| crystal | space group | theory | remark | bulk over shear modulus | longitudinal sound speed [km/s] | transverse sound speed [km/s] | mean sound speed [km/s] | Debye temperature [K] | minimum lattice thermal conductivity [W/(m K)] |
|---|---|---|---|---|---|---|---|---|---|
| Ti2CrFeIr2Al2 | P-4m2 | r²SCAN | metallic, and in good metals electrons carry most of the heat | 1.72 | 5.84 | 3.34 | 3.71 | 460 | 1.2 |